Within PBE0-D3(BJ), gaseous TiCpH(OMe)2 is found to have a minimum Ti-C distance from the central atom to a ligand of 2.350 Å, a maximum centre–ligand Ti–C bond distance of 2.367 Å, an interatomic distance between the central titanium atom and the hydrogen atom of the ligand of 1.690 Å, an interatomic distance between the central titanium atom and the oxygen atom of the ligand of 1.784 Å, an IAO partial charge of the central Ti atom of 1.25 e and a net Bader charge on the Ti center of 2.03 e.
Within PBE0-D3(BJ), gaseous Ti(MeCp)Cl3 is found to have a minimum Ti-C distance from the central atom to a ligand of 2.331 Å, a maximum centre–ligand Ti–C bond distance of 2.352 Å, an interatomic distance between the central titanium atom and the chlorine atom of the ligand of 2.214 Å, an IAO partial charge of the central Ti atom of 1.19 e and a net Bader charge on the Ti center of 1.98 e.
Within ωB97X-D3(BJ), gaseous TiCpH2 (name: (cyclopentadienyl)dihydridotitanium) is found to have a center-to-ligand d_min(Ti–C) of 2.321 Å, a longest Ti–C distance from the central atom to a ligand of 2.363 Å, a centre-to-ligand Ti–H distance of 1.758 Å, a θ(Cp-Ti-H) of 118 degrees and an angle H-Ti-H of 124 degrees.
gaseous Ti(MeCp)(NEt2)3 was studied in PBE0-D3(BJ), where its minimum Ti-C distance from the central atom to a ligand equals 2.387 Å, its maximum centre–ligand Ti–C bond distance equals 2.438 Å, its minimum Ti-N distance from the central atom to a ligand equals 1.922 Å, its maximum centre–ligand Ti–N bond distance equals 1.939 Å, its IAO partial charge of the central Ti atom equals 1.30 e and its net Bader charge on the Ti center equals 2.04 e.
Within PBE0-D3(BJ), gaseous TiCpH(NMe2)2 is found to have a minimum Ti-C distance from the central atom to a ligand of 2.349 Å, a maximum centre–ligand Ti–C bond distance of 2.393 Å, an interatomic distance between the central titanium atom and the hydrogen atom of the ligand of 1.713 Å, a minimum Ti-N distance from the central atom to a ligand of 1.883 Å, a maximum centre–ligand Ti–N bond distance of 1.907 Å and an IAO partial charge of the central Ti atom of 1.18 e.
Within ωB97X-D3(BJ), gaseous TiCp2Me⁺ (singlet, cation of: bis(cyclopentadienyl)(methyl)titanium) is found to have a center-to-ligand d_min(Ti–C) of 2.063 Å, a longest Ti–C distance from the central atom to a ligand of 2.333 Å, a carbon–titanium–cyclopentadienyl angle of 109 degrees and a Cp–Ti–Cp bond angle of 140 degrees.
gaseous TiCp2I2 was studied in PBE0-D3(BJ), where its minimum Ti-C distance from the central atom to a ligand equals 2.337 Å, its maximum centre–ligand Ti–C bond distance equals 2.395 Å, its interatomic distance between the central titanium atom and the iodine atom of the ligand equals 2.738 Å, its IAO partial charge of the central Ti atom equals 1.05 e and its net Bader charge on the Ti center equals 1.73 e.
gaseous Ti(C5Me5)Cl3 was studied in PBE0-D3(BJ), where its minimum Ti-C distance from the central atom to a ligand equals 2.336 Å, its maximum centre–ligand Ti–C bond distance equals 2.352 Å, its interatomic distance between the central titanium atom and the chlorine atom of the ligand equals 2.225 Å, its IAO partial charge of the central Ti atom equals 1.18 e and its net Bader charge on the Ti center equals 1.96 e.